[HSE06] zinc-blende silicon carbide, carbon-site copper (CuC), charge state +3, Cu relaxed off-center, resembling an interstitial–vacancy pair (remark: from a small supercell, whose images affect the defect strongly): on-site force constant of Cu along the softest direction = 9.4 eV/Å², on-site force constant of Cu along the intermediate principal axis = 14.3 eV/Å², on-site IFC of Cu (stiffest axis) = 14.3 eV/Å²